Relaxed structures from a DFT study of one He atom in amorphous SiOₓ with x = 1.5 (modelled as Si44O66)

They can include metastable forms, forms that only their symmetry keeps from distorting, and reference structures, such as a clean host or a free molecule. Many lattices were held, and may come from another functional. Learned potentials proposed many of the starting structures, and made any amorphous part.

A cell of the film with one added He (1 He, 66 O and 44 Si atoms), relaxed in r2SCAN+rVV10:
111
Lattice="12.0841 -0.2065 0.1246 -0.2069 12.0452 -0.0414 0.1246 -0.0413 11.9298" pbc="T T T"
Si 6.676 8.317 0.132
O 4.592 4.895 0.284
He 7.728 2.367 0.461
Si 9.586 11.234 0.483
Si 4.138 3.381 0.614
Si 3.231 8.511 0.715
O 10.562 3.907 0.897
Si 8.796 8.288 1.047
O 2.6 3.395 1.117
Si 0.724 7.152 1.181
O 9.38 9.801 1.199
O 1.159 5.601 1.259
O 9.775 0.361 1.603
O 1.95 8.108 1.635
O 5.113 2.914 1.825
Si 5.227 8.764 1.808
Si 1.683 4.314 2.091
O 11.535 7.208 2.245
Si 10.857 3.336 2.423
O 5.616 10.231 2.412
O 0.401 3.399 2.5
O 8.933 7.62 2.521
O 5.565 7.533 2.826
Si 10.015 1.219 2.945
Si 5.608 3.328 3.343
Si 10.28 7.116 3.284
O 3.591 11.706 3.31
O 5.886 4.962 3.479
Si 5.098 11.162 3.606
O 8.61 1.525 3.685
O 10.917 0.318 3.95
O 6.29 0.36 3.873
Si 5.253 6.404 3.924
Si 2.631 4.96 4.094
Si 10.222 4.955 4.083
O 3.638 6.274 4.063
Si 7.09 1.753 4.205
O 1.094 11.729 4.158
Si 2.781 0.235 4.483
O 2.772 1.845 4.459
O 10.653 8.093 4.518
Si 3.767 3.097 4.803
O 5.013 10.24 4.949
O 11.554 5.124 5.021
Si 11.741 11.774 4.99
O 9.016 4.563 5.142
O 5.873 6.921 5.311
Si 0.891 5.001 5.575
O 11.243 10.385 5.622
Si 10.744 8.876 5.924
O 3.133 11.809 5.906
O 0.074 0.989 6.11
O 0.804 3.526 6.252
Si 4.348 10.804 6.338
O 10.333 2.665 6.418
O 4.075 3.175 6.414
Si 7.179 2.234 6.535
Si 9.029 3.653 6.51
O 1.168 6.1 6.712
O 7.909 10.487 6.789
Si 11.818 2.217 6.878
Si 6.191 7.194 6.86
O 11.813 8.13 6.929
O 7.637 7.899 6.987
Si 8.733 9.096 7.114
O 5.515 11.666 7.074
O 2.369 8.374 7.157
O 7.914 0.993 7.366
Si 1.012 7.535 7.406
Si 5.118 2.865 7.637
O 6.3 5.757 7.573
O 5.018 8.05 7.594
Si 7.046 11.6 7.595
Si 3.737 9.061 7.688
O 9.224 4.541 7.863
O 11.956 2.077 8.473
O 4.437 1.801 8.681
Si 5.798 4.771 8.76
O 0.897 7.203 8.984
O 10.918 10.435 9.118
O 3.51 9.571 9.212
O 7.014 11.345 9.186
Si 9.609 9.398 9.255
Si 8.711 4.75 9.391
O 7.157 4.315 9.569
Si 0.448 1.681 9.739
O 4.774 5.597 9.727
O 8.829 6.339 9.687
O 2.059 1.937 9.868
Si 3.62 1.514 10.053
O 1.221 10.645 10.076
Si 0.002 6.722 10.24
Si 11.882 11.228 10.178
Si 9.969 7.343 10.296
Si 2.816 10.503 10.341
Si 7.844 10.482 10.272
O 3.697 -0.069 10.38
O 9.627 3.887 10.414
O 12.035 4.903 10.665
O 6.779 9.403 10.865
O 11.745 2.316 11.021
Si 11.023 3.751 11.235
O 4.322 2.364 11.254
Si 4.868 6.138 11.252
O 8.453 11.477 11.412
O 6.332 6.818 11.459
O 3.713 7.222 11.612
O 0.615 7.458 11.552
O 11.13 11.144 11.628
O 3.048 9.801 11.771
O 9.809 7.37 11.935

A cell of the film with one added He (1 He, 66 O and 44 Si atoms), relaxed in r2SCAN+rVV10:
111
Lattice="12.0841 -0.2065 0.1246 -0.2069 12.0452 -0.0414 0.1246 -0.0413 11.9298" pbc="T T T"
Si 6.677 8.311 0.13
O 4.582 4.893 0.28
Si 9.585 11.229 0.482
Si 4.138 3.377 0.612
Si 3.231 8.51 0.711
O 10.561 3.905 0.895
Si 8.798 8.285 1.046
O 2.604 3.383 1.126
Si 0.728 7.145 1.178
O 9.381 9.797 1.204
O 1.166 5.594 1.252
O 9.77 0.362 1.596
O 1.952 8.103 1.632
O 5.124 2.913 1.817
Si 5.227 8.762 1.804
Si 1.685 4.31 2.091
O 11.538 7.196 2.243
Si 10.857 3.334 2.421
O 5.618 10.228 2.41
O 0.4 3.398 2.499
O 8.936 7.613 2.518
O 5.562 7.53 2.822
Si 10.015 1.216 2.941
Si 5.609 3.326 3.339
Si 10.284 7.11 3.281
O 3.592 11.702 3.307
O 5.885 4.96 3.477
Si 5.099 11.159 3.604
O 8.611 1.521 3.684
O 10.918 0.312 3.942
O 6.29 0.358 3.869
Si 5.251 6.403 3.921
Si 2.63 4.958 4.094
Si 10.222 4.951 4.082
O 3.637 6.271 4.064
Si 7.091 1.75 4.204
O 1.095 11.725 4.154
Si 2.782 0.232 4.479
O 2.772 1.842 4.454
O 10.658 8.091 4.512
Si 3.767 3.094 4.798
O 5.014 10.238 4.947
O 11.553 5.12 5.023
Si 11.742 11.771 4.985
O 9.014 4.561 5.14
O 5.873 6.923 5.306
Si 0.891 4.997 5.576
O 11.243 10.383 5.619
Si 10.745 8.874 5.919
O 3.134 11.808 5.903
O 0.074 0.987 6.103
O 0.804 3.524 6.255
Si 4.349 10.803 6.336
O 10.333 2.662 6.413
O 4.079 3.172 6.408
Si 7.18 2.231 6.534
Si 9.029 3.65 6.508
O 1.169 6.098 6.71
O 7.909 10.485 6.788
Si 11.817 2.213 6.875
Si 6.19 7.193 6.856
O 11.812 8.127 6.926
O 7.636 7.897 6.984
Si 8.733 9.093 7.109
O 5.515 11.663 7.074
O 2.368 8.373 7.154
O 7.913 0.991 7.368
Si 1.011 7.534 7.403
Si 5.118 2.863 7.634
O 6.298 5.755 7.566
O 5.017 8.049 7.59
Si 7.046 11.597 7.595
Si 3.736 9.059 7.686
O 9.226 4.538 7.861
O 11.95 2.07 8.471
O 4.436 1.8 8.678
Si 5.798 4.77 8.755
O 0.897 7.202 8.981
O 10.917 10.433 9.116
Si 9.61 9.394 9.249
O 3.51 9.569 9.21
O 7.013 11.34 9.186
Si 8.712 4.748 9.388
O 7.157 4.315 9.563
Si 0.445 1.677 9.736
O 4.776 5.596 9.724
O 8.831 6.337 9.685
O 2.056 1.934 9.863
Si 3.617 1.512 10.049
O 1.22 10.642 10.072
Si 0.002 6.719 10.237
Si 11.88 11.225 10.176
Si 9.971 7.341 10.293
Si 2.814 10.501 10.337
Si 7.844 10.472 10.268
O 3.696 -0.071 10.376
O 9.626 3.884 10.412
O 12.034 4.9 10.661
O 6.779 9.392 10.858
O 11.744 2.313 11.019
Si 11.022 3.748 11.233
O 4.317 2.362 11.25
Si 4.868 6.135 11.25
O 8.452 11.463 11.411
O 6.334 6.81 11.462
O 0.617 7.453 11.549
O 3.716 7.223 11.606
O 11.129 11.138 11.627
He 7.409 2.074 11.653
O 3.045 9.8 11.769
O 9.811 7.37 11.932

A cell of the film with one added He (1 He, 66 O and 44 Si atoms), relaxed in r2SCAN+rVV10:
111
Lattice="12.0841 -0.2065 0.1246 -0.2069 12.0452 -0.0414 0.1246 -0.0413 11.9298" pbc="T T T"
Si 6.695 8.304 0.15
O 4.599 4.891 0.301
He 5.888 0.306 0.498
Si 9.603 11.226 0.498
Si 4.157 3.373 0.63
Si 3.251 8.503 0.734
O 10.58 3.896 0.917
O 2.623 3.374 1.145
Si 8.815 8.278 1.065
Si 0.748 7.136 1.196
O 9.391 9.795 1.217
O 1.188 5.585 1.268
O 9.788 0.357 1.615
O 1.97 8.095 1.651
O 5.145 2.91 1.834
Si 5.248 8.747 1.828
Si 1.704 4.302 2.109
O 11.558 7.184 2.262
Si 10.876 3.326 2.443
O 5.642 10.209 2.44
O 0.42 3.391 2.52
O 8.958 7.611 2.539
O 5.584 7.511 2.84
Si 10.034 1.208 2.962
Si 10.304 7.103 3.301
O 3.614 11.688 3.325
Si 5.629 3.314 3.358
O 5.908 4.946 3.507
Si 5.12 11.145 3.628
O 8.63 1.51 3.707
O 6.311 0.343 3.893
Si 5.273 6.39 3.945
O 10.938 0.302 3.959
Si 2.649 4.948 4.112
Si 10.241 4.944 4.104
O 3.659 6.259 4.086
Si 7.109 1.738 4.225
O 1.115 11.713 4.17
Si 2.802 0.22 4.496
O 2.792 1.83 4.47
O 10.682 8.084 4.531
Si 3.785 3.082 4.815
O 11.573 5.112 5.043
O 5.03 10.224 4.971
Si 11.762 11.762 5.003
O 9.034 4.555 5.163
O 5.892 6.917 5.329
Si 0.912 4.989 5.595
O 11.262 10.376 5.64
Si 10.766 8.866 5.939
O 3.151 11.796 5.921
O 0.096 0.981 6.118
O 0.824 3.517 6.277
O 10.353 2.654 6.433
O 4.097 3.161 6.425
Si 4.366 10.794 6.358
Si 9.048 3.641 6.529
Si 7.199 2.222 6.554
O 1.194 6.093 6.724
O 7.926 10.474 6.803
Si 11.837 2.204 6.894
Si 6.209 7.186 6.879
O 11.833 8.119 6.947
O 7.657 7.887 7.006
Si 8.753 9.085 7.128
O 5.534 11.658 7.089
O 2.388 8.367 7.181
O 7.934 0.98 7.385
Si 1.032 7.525 7.423
O 6.316 5.748 7.59
O 5.038 8.043 7.614
Si 7.064 11.587 7.61
Si 5.136 2.854 7.652
Si 3.757 9.053 7.712
O 9.244 4.527 7.885
O 11.968 2.058 8.489
O 4.452 1.791 8.695
Si 5.814 4.761 8.775
O 0.914 7.187 8.999
O 10.938 10.423 9.139
O 3.532 9.562 9.236
O 7.029 11.328 9.2
Si 9.629 9.386 9.269
Si 8.728 4.738 9.411
O 7.173 4.306 9.585
O 4.79 5.586 9.743
O 8.848 6.327 9.708
Si 0.464 1.669 9.756
O 2.074 1.93 9.883
Si 3.635 1.508 10.069
O 1.24 10.633 10.097
Si 11.901 11.216 10.199
Si 0.019 6.71 10.257
Si 9.988 7.333 10.313
Si 7.863 10.469 10.286
O 3.713 -0.075 10.398
O 9.64 3.873 10.437
Si 2.835 10.495 10.362
O 12.049 4.891 10.682
O 6.799 9.392 10.885
O 11.761 2.304 11.038
O 4.337 2.361 11.266
Si 11.038 3.738 11.255
Si 4.884 6.131 11.267
O 8.477 11.468 11.42
O 6.35 6.806 11.474
O 3.733 7.22 11.623
O 0.635 7.445 11.568
O 11.15 11.132 11.65
O 3.069 9.797 11.795
O 9.831 7.365 11.952

A cell of the film with one added He (1 He, 66 O and 44 Si atoms), relaxed in r2SCAN+rVV10:
111
Lattice="12.0841 -0.2065 0.1246 -0.2069 12.0452 -0.0414 0.1246 -0.0413 11.9298" pbc="T T T"
Si 6.671 8.325 0.114
O 4.589 4.905 0.263
Si 9.579 11.242 0.471
Si 4.137 3.391 0.596
Si 3.226 8.519 0.697
O 10.556 3.914 0.885
Si 8.792 8.291 1.03
O 2.602 3.406 1.107
O 1.151 5.609 1.245
Si 0.719 7.162 1.168
O 9.38 9.802 1.176
O 9.763 0.363 1.598
O 1.948 8.114 1.62
O 5.12 2.926 1.803
Si 5.222 8.77 1.79
Si 1.68 4.325 2.077
O 11.532 7.22 2.234
Si 10.855 3.343 2.41
O 5.613 10.235 2.396
O 0.4 3.408 2.485
O 8.928 7.625 2.505
O 5.556 7.535 2.803
Si 10.012 1.225 2.936
Si 5.607 3.335 3.325
Si 10.275 7.123 3.27
O 3.587 11.708 3.293
O 5.885 4.968 3.468
Si 5.095 11.168 3.59
O 8.61 1.531 3.682
O 10.918 0.326 3.937
O 6.285 0.368 3.85
Si 5.252 6.412 3.909
He 8.287 10.229 3.999
Si 2.628 4.969 4.081
Si 10.22 4.962 4.068
O 3.638 6.28 4.058
O 1.092 11.732 4.146
Si 7.086 1.759 4.19
O 2.77 1.85 4.436
Si 2.779 0.24 4.465
O 10.64 8.099 4.508
Si 3.763 3.102 4.783
O 5.015 10.25 4.936
O 11.552 5.135 5.007
Si 11.739 11.779 4.979
O 9.013 4.571 5.128
O 5.879 6.942 5.289
Si 0.888 5.008 5.562
O 11.236 10.391 5.608
Si 10.737 8.882 5.914
O 3.133 11.818 5.889
O 0.073 0.993 6.099
O 0.8 3.531 6.233
Si 4.346 10.812 6.323
O 10.33 2.669 6.399
O 4.071 3.179 6.394
Si 7.174 2.241 6.519
Si 9.026 3.657 6.493
O 1.162 6.103 6.703
Si 6.187 7.204 6.842
O 7.904 10.493 6.788
Si 11.814 2.222 6.862
O 11.808 8.135 6.916
O 7.634 7.905 6.978
O 2.364 8.378 7.14
Si 8.729 9.103 7.108
O 5.511 11.673 7.064
O 7.909 1.001 7.35
Si 1.007 7.541 7.392
O 6.289 5.763 7.548
Si 5.112 2.872 7.619
O 5.013 8.059 7.576
Si 7.04 11.609 7.586
Si 3.731 9.068 7.671
O 9.222 4.542 7.849
O 11.949 2.089 8.458
O 4.43 1.809 8.664
Si 5.791 4.78 8.739
O 0.895 7.213 8.972
O 10.911 10.443 9.109
Si 9.602 9.409 9.249
O 3.501 9.579 9.194
O 7.007 11.363 9.179
Si 8.706 4.757 9.375
O 7.15 4.327 9.549
Si 0.442 1.693 9.724
O 4.768 5.607 9.706
O 8.827 6.347 9.665
O 2.053 1.948 9.853
Si 3.613 1.523 10.037
O 1.214 10.656 10.062
Si -0.004 6.733 10.226
Si 11.875 11.24 10.165
Si 9.963 7.35 10.282
Si 2.809 10.512 10.324
Si 7.836 10.496 10.262
O 3.691 -0.06 10.364
O 9.618 3.896 10.404
O 12.026 4.914 10.652
O 6.772 9.413 10.85
O 11.74 2.327 11.006
O 4.315 2.373 11.237
Si 11.016 3.761 11.223
Si 4.864 6.148 11.232
O 6.328 6.827 11.436
O 8.444 11.488 11.405
O 0.608 7.469 11.54
O 3.709 7.231 11.593
O 11.123 11.162 11.616
O 3.041 9.809 11.754
O 9.8 7.365 11.921

A cell of the film with one added He (1 He, 66 O and 44 Si atoms), relaxed in r2SCAN+rVV10:
111
Lattice="12.1691 0.0529 -0.1121 0.053 12.0625 -0.1557 -0.1116 -0.1557 11.8774" pbc="T T T"
Si 7.68 4.593 -0.111
O 2.256 6.075 0.056
O 0.735 0.679 0.16
O 2.828 11.137 0.298
He 10.48 2.523 0.415
O 3.139 1.646 0.668
O 5.546 7.325 0.723
Si 1.857 7.526 0.674
O 0.247 7.713 0.755
O 8.703 10.95 0.799
Si 2.114 0.456 1.014
Si 11.28 6.627 0.976
O 6.879 0.923 1.215
O 7.683 4.864 1.483
O 12.111 5.348 1.577
Si 7.882 11.908 1.803
O 10.183 7.133 2.053
O 2.466 7.659 2.174
Si 5.484 7.05 2.339
O 1.847 0.413 2.617
O 6.933 10.906 2.639
O 8.92 0.663 2.82
O 2.415 5.117 2.848
Si 7.282 5.617 2.88
Si 3.299 6.509 3.001
O 5.699 8.533 3.043
O 8.317 8.652 3.013
Si 0.78 5.113 3.065
Si 9.07 7.211 3.252
O 10.876 2.427 3.425
Si 6.978 9.476 3.392
O 0.499 6.468 3.928
Si 9.857 1.267 3.969
O 6.819 4.453 3.958
Si 12.088 3.336 4.066
Si 1.737 0.831 4.202
O 1.26 2.386 4.335
O 10.763 0.065 4.595
O 3.426 6.822 4.591
O 3.188 0.755 4.927
O 5.048 2.631 4.966
O 7.022 9.834 4.962
O 8.857 1.906 5.062
Si 6.016 3.913 5.27
Si 0.259 7.208 5.344
O 0.796 8.753 5.255
Si 10.099 7.165 5.369
Si 0.059 11.957 5.385
O 5.616 0.047 5.495
O 11.574 3.861 5.515
Si 4.541 1.245 5.663
O 5.134 5.152 5.839
O 9.673 5.674 5.94
Si 4.22 6.498 5.982
Si 6.367 10.82 6.079
O 5.183 7.77 6.306
O 9.486 8.351 6.322
O 7.078 3.364 6.366
Si 0.583 9.934 6.362
Si 8.396 2.434 6.516
O 1.113 6.452 6.5
Si 10.547 4.482 6.602
O 11.965 0.934 6.743
O 9.557 3.343 7.159
Si 5.155 9.152 7.241
O 1.975 10.243 7.157
O 4.365 1.434 7.279
O 11.665 9.461 7.355
O 9.386 10.777 7.386
O 8.168 1.176 7.495
Si 2.423 6.512 7.482
Si 10.057 9.294 7.53
Si 7.984 11.635 7.562
O 11.392 5.066 7.836
O 3.091 3.53 8.14
Si 3.002 9.442 8.146
O 1.98 1.112 8.239
Si 0.374 1.199 8.33
O 2.404 7.927 8.321
Si 3.338 1.956 8.416
O 12.07 2.704 8.709
Si 2.324 4.755 8.968
Si 0.06 4.236 9.108
O 7.762 8.036 9.127
Si 6.263 8.667 9.225
O 12.018 0.211 9.325
Si 9.345 8.236 9.475
O 3.026 10.135 9.627
O 9.992 6.79 9.778
Si 7.386 11.354 9.807
O 3.814 1.765 9.952
O 5.344 7.589 10.015
O 6.35 10.081 10.041
O 11.519 4.694 10.386
O 6.573 0.633 10.469
Si 12.056 11.712 10.679
O 9.502 9.143 10.828
O 0.637 10.218 10.768
Si 10.309 5.651 10.899
Si 3.315 5.199 11.036
O 6.509 5.388 10.995
Si 2.22 9.948 11.024
O 9.015 4.715 11.131
O 10.527 11.572 11.124
Si 5.275 6.441 11.155
Si 9.162 10.707 11.172
Si 4.069 2.187 11.517
O 7.226 2.887 11.546
O 2.415 8.452 11.566
O 3.804 3.781 11.707
Si 6.303 1.577 11.762

A cell of the film with one added He (1 He, 66 O and 44 Si atoms), relaxed in r2SCAN+rVV10:
111
Lattice="12.1691 0.0529 -0.1121 0.053 12.0625 -0.1557 -0.1116 -0.1557 11.8774" pbc="T T T"
Si 7.684 4.589 -0.105
O 2.262 6.073 0.058
O 0.731 0.678 0.168
O 2.825 11.136 0.302
O 3.137 1.644 0.67
O 5.548 7.321 0.726
Si 1.859 7.524 0.674
O 0.249 7.708 0.753
O 8.7 10.944 0.803
Si 2.112 0.454 1.019
Si 11.281 6.625 0.978
O 6.879 0.92 1.219
O 7.685 4.863 1.488
O 12.112 5.346 1.58
Si 7.883 11.905 1.807
O 10.186 7.135 2.056
He 11.751 10.294 2.142
O 2.466 7.66 2.175
Si 5.485 7.048 2.342
O 1.85 0.41 2.622
O 6.934 10.905 2.645
O 8.922 0.659 2.823
O 2.416 5.118 2.854
Si 7.284 5.617 2.885
Si 3.299 6.51 3.003
O 5.7 8.531 3.046
O 8.319 8.652 3.017
Si 0.779 5.113 3.069
Si 9.073 7.211 3.256
O 10.874 2.429 3.424
Si 6.979 9.474 3.397
O 0.498 6.47 3.93
Si 9.855 1.27 3.971
O 6.821 4.453 3.963
Si 12.087 3.336 4.068
Si 1.737 0.83 4.206
O 1.259 2.385 4.335
O 10.76 0.072 4.606
O 3.426 6.824 4.593
O 3.186 0.756 4.933
O 5.05 2.63 4.97
O 7.022 9.831 4.967
O 8.854 1.913 5.061
Si 6.016 3.913 5.274
Si 0.26 7.208 5.347
O 0.796 8.753 5.257
Si 10.1 7.163 5.372
Si 0.058 11.958 5.391
O 5.616 0.045 5.497
O 11.574 3.856 5.518
Si 4.542 1.244 5.666
O 5.133 5.152 5.84
O 9.675 5.672 5.942
Si 4.219 6.498 5.984
Si 6.366 10.819 6.083
O 5.182 7.769 6.311
O 9.486 8.348 6.325
O 7.077 3.365 6.373
Si 0.583 9.934 6.364
Si 8.395 2.435 6.519
O 1.113 6.451 6.502
Si 10.547 4.479 6.605
O 11.969 0.932 6.751
O 9.557 3.342 7.163
Si 5.154 9.152 7.245
O 1.975 10.243 7.158
O 4.366 1.432 7.283
O 11.664 9.46 7.356
O 9.384 10.773 7.391
O 8.169 1.173 7.493
Si 2.423 6.511 7.484
Si 10.057 9.292 7.534
Si 7.983 11.634 7.566
O 11.394 5.064 7.838
O 3.091 3.527 8.142
Si 3 9.442 8.149
O 1.982 1.108 8.248
Si 0.376 1.196 8.339
O 2.403 7.926 8.323
Si 3.339 1.954 8.42
O 12.072 2.702 8.714
Si 2.325 4.753 8.97
Si 0.062 4.234 9.111
O 7.763 8.038 9.13
Si 6.263 8.666 9.228
O 12.018 0.208 9.332
Si 9.346 8.234 9.479
O 3.02 10.136 9.629
O 9.987 6.784 9.783
Si 7.385 11.353 9.811
O 3.817 1.764 9.956
O 5.347 7.585 10.018
O 6.347 10.08 10.045
O 11.523 4.696 10.389
O 6.572 0.631 10.473
Si 12.053 11.71 10.687
O 9.508 9.143 10.829
O 0.631 10.215 10.776
Si 10.31 5.647 10.904
Si 3.32 5.196 11.038
O 6.518 5.388 10.999
Si 2.216 9.946 11.028
O 9.021 4.704 11.14
O 10.523 11.575 11.134
Si 5.28 6.437 11.157
Si 9.16 10.705 11.175
Si 4.069 2.184 11.522
O 7.225 2.884 11.552
O 2.415 8.45 11.567
O 3.807 3.778 11.711
Si 6.303 1.573 11.767

A cell of the film with one added He (1 He, 66 O and 44 Si atoms), relaxed in r2SCAN+rVV10:
111
Lattice="12.1691 0.0529 -0.1121 0.053 12.0625 -0.1557 -0.1116 -0.1557 11.8774" pbc="T T T"
Si 7.681 4.594 -0.103
O 2.26 6.077 0.058
O 0.735 0.684 0.165
O 2.827 11.14 0.299
O 3.139 1.649 0.674
O 5.547 7.324 0.727
Si 1.858 7.527 0.677
O 0.248 7.712 0.758
O 8.695 10.944 0.799
Si 2.114 0.458 1.018
Si 11.282 6.625 0.979
O 6.879 0.923 1.221
O 7.681 4.866 1.49
O 12.115 5.347 1.579
Si 7.883 11.906 1.807
O 10.184 7.13 2.055
O 2.467 7.66 2.177
Si 5.485 7.051 2.342
O 1.85 0.409 2.621
O 6.937 10.907 2.648
O 8.927 0.659 2.817
O 2.419 5.117 2.85
Si 7.282 5.619 2.887
Si 3.301 6.509 3.004
O 5.7 8.535 3.045
O 8.32 8.652 3.016
Si 0.783 5.112 3.067
Si 9.072 7.21 3.255
O 10.884 2.425 3.417
Si 6.98 9.475 3.397
O 0.501 6.467 3.93
Si 9.861 1.27 3.965
O 6.816 4.454 3.963
Si 12.093 3.333 4.066
Si 1.739 0.828 4.205
O 1.266 2.384 4.336
O 10.762 0.07 4.602
O 3.429 6.822 4.594
O 3.189 0.751 4.932
O 5.05 2.627 4.971
O 7.022 9.828 4.968
O 8.86 1.922 5.05
Si 6.015 3.911 5.275
Si 0.26 7.206 5.346
O 0.796 8.751 5.256
Si 10.1 7.16 5.371
Si 0.06 11.956 5.388
O 5.617 0.043 5.5
O 11.577 3.852 5.516
Si 4.543 1.242 5.668
O 5.13 5.148 5.846
O 9.676 5.667 5.937
Si 4.219 6.496 5.985
Si 6.365 10.814 6.084
O 5.185 7.766 6.312
O 9.485 8.342 6.326
O 7.08 3.365 6.371
Si 0.583 9.932 6.363
Si 8.398 2.434 6.51
O 1.113 6.45 6.502
Si 10.55 4.476 6.602
O 11.972 0.931 6.747
O 9.56 3.338 7.16
Si 5.154 9.149 7.245
O 1.974 10.239 7.158
O 4.365 1.431 7.284
O 11.665 9.457 7.355
O 9.385 10.769 7.387
O 8.168 1.167 7.474
Si 2.423 6.51 7.485
Si 10.058 9.287 7.533
Si 7.985 11.631 7.561
O 11.393 5.064 7.836
O 3.083 3.523 8.145
Si 3 9.439 8.149
O 1.984 1.098 8.251
Si 0.378 1.195 8.335
O 2.402 7.924 8.326
Si 3.338 1.95 8.422
O 12.083 2.706 8.705
Si 2.325 4.754 8.971
Si 0.063 4.237 9.109
O 7.763 8.036 9.133
Si 6.264 8.668 9.229
O 12.01 0.216 9.332
Si 9.346 8.233 9.479
O 3.023 10.135 9.628
O 9.988 6.784 9.784
Si 7.389 11.357 9.809
He 9.412 2.071 9.863
O 3.818 1.763 9.958
O 5.344 7.591 10.021
O 6.352 10.084 10.042
O 11.517 4.686 10.388
O 6.577 0.634 10.475
Si 12.054 11.716 10.686
O 9.506 9.144 10.829
O 0.635 10.222 10.771
Si 10.31 5.646 10.905
Si 3.318 5.199 11.039
O 6.517 5.392 10.998
Si 2.218 9.95 11.026
O 9.018 4.707 11.143
O 10.526 11.575 11.137
Si 5.279 6.441 11.158
Si 9.163 10.706 11.175
Si 4.07 2.186 11.523
O 7.217 2.889 11.554
O 2.413 8.455 11.57
O 3.806 3.781 11.711
Si 6.302 1.575 11.768

A cell of the film with one added He (1 He, 66 O and 44 Si atoms), relaxed in r2SCAN+rVV10:
111
Lattice="12.1691 0.0529 -0.1121 0.053 12.0625 -0.1557 -0.1116 -0.1557 11.8774" pbc="T T T"
Si 7.683 4.588 -0.11
O 2.256 6.075 0.052
O 0.729 0.68 0.165
O 2.822 11.137 0.301
O 3.135 1.646 0.667
O 5.55 7.322 0.722
Si 1.857 7.526 0.671
O 0.246 7.713 0.754
O 8.703 10.952 0.8
Si 2.109 0.457 1.017
Si 11.28 6.627 0.975
O 6.873 0.921 1.215
O 7.685 4.86 1.484
O 12.111 5.348 1.575
Si 7.878 11.907 1.804
O 10.184 7.133 2.053
O 2.467 7.657 2.171
Si 5.485 7.045 2.337
O 1.847 0.415 2.619
O 6.93 10.902 2.636
O 8.912 0.664 2.824
O 2.413 5.116 2.848
Si 7.285 5.615 2.88
Si 3.299 6.506 2.999
O 5.702 8.527 3.043
O 8.32 8.653 3.014
Si 0.777 5.113 3.064
Si 9.071 7.211 3.252
O 10.868 2.431 3.422
Si 6.978 9.473 3.392
O 0.498 6.47 3.927
Si 9.852 1.269 3.969
O 6.823 4.453 3.96
He 3.311 9.968 4.044
Si 12.08 3.338 4.064
Si 1.734 0.835 4.204
O 1.252 2.388 4.334
O 10.762 0.068 4.593
O 3.426 6.823 4.588
O 3.184 0.768 4.93
O 5.051 2.634 4.967
O 7.02 9.835 4.961
O 8.857 1.906 5.067
Si 6.018 3.915 5.272
Si 0.257 7.206 5.345
O 0.79 8.752 5.256
Si 10.097 7.163 5.371
Si 0.057 11.958 5.384
O 5.611 0.047 5.492
O 11.566 3.862 5.513
Si 4.541 1.249 5.663
O 5.136 5.156 5.838
O 9.666 5.675 5.944
Si 4.219 6.5 5.979
Si 6.364 10.822 6.078
O 5.18 7.775 6.302
O 9.486 8.352 6.321
O 7.078 3.366 6.37
Si 0.58 9.935 6.361
Si 8.395 2.435 6.521
O 1.114 6.45 6.498
Si 10.543 4.484 6.604
O 11.963 0.934 6.743
O 9.556 3.344 7.164
Si 5.153 9.155 7.24
O 1.973 10.244 7.154
O 4.368 1.435 7.28
O 11.663 9.464 7.357
O 9.382 10.776 7.389
O 8.166 1.177 7.499
Si 2.424 6.514 7.48
Si 10.056 9.294 7.531
Si 7.981 11.636 7.564
O 11.392 5.07 7.834
O 3.091 3.531 8.138
Si 2.999 9.445 8.146
O 1.981 1.112 8.235
Si 0.375 1.201 8.328
O 2.402 7.929 8.318
Si 3.337 1.956 8.415
O 12.074 2.709 8.702
Si 2.326 4.756 8.966
Si 0.062 4.239 9.105
O 7.761 8.038 9.126
Si 6.26 8.665 9.223
O 12.019 0.217 9.326
Si 9.343 8.236 9.476
O 3.022 10.137 9.626
O 9.985 6.786 9.781
Si 7.38 11.352 9.808
O 3.811 1.766 9.952
O 5.345 7.584 10.013
O 6.344 10.079 10.042
O 11.521 4.696 10.384
O 6.566 0.629 10.47
Si 12.052 11.716 10.68
O 9.501 9.145 10.827
O 0.632 10.221 10.768
Si 10.309 5.647 10.9
Si 3.316 5.198 11.035
O 6.516 5.386 10.996
Si 2.215 9.949 11.024
O 9.02 4.703 11.135
O 10.521 11.578 11.12
Si 5.279 6.437 11.154
Si 9.158 10.708 11.171
Si 4.065 2.186 11.518
O 7.223 2.883 11.546
O 2.411 8.453 11.563
O 3.803 3.78 11.709
Si 6.298 1.574 11.762
